Formula  Symmetry  Functional  Calculated smallest valence-to-conduction band separation at the same k-point [eV]
CdZnSi2As4  I-4  HSE06  1.76